Computed values

| formula | symmetry | method | result |
|---|---|---|---|
| diaspore (AlO(OH)) | - | r2SCAN meta-GGA | one-dimensional rms displacement of Al atoms at 298 K 0.056 Å; one-dimensional rms displacement of O atoms at 298 K 0.062 Å; one-dimensional rms displacement of H atoms at 298 K 0.123 Å |
| SrSbF₇ | P1̄ | r2SCAN meta-GGA | one-dimensional rms displacement of Sr atoms at 298 K 0.109 Å; one-dimensional rms displacement of Sb atoms at 298 K 0.107 Å; one-dimensional rms displacement of F atoms at 298 K 0.151 Å |
| CuAlSeS | I2₁2₁2₁ | r2SCAN meta-GGA | one-dimensional rms displacement of Cu atoms at 298 K 0.126 Å; one-dimensional rms displacement of Al atoms at 298 K 0.092 Å; one-dimensional rms displacement of Se atoms at 298 K 0.092 Å; one-dimensional rms displacement of S atoms at 298 K 0.091 Å |
| Sr₃MgIrO₆ | R3̄c | r2SCAN meta-GGA | one-dimensional rms displacement of Sr atoms at 298 K 0.075 Å; one-dimensional rms displacement of Mg atoms at 298 K 0.079 Å; one-dimensional rms displacement of Ir atoms at 298 K 0.055 Å; one-dimensional rms displacement of O atoms at 298 K 0.084 Å |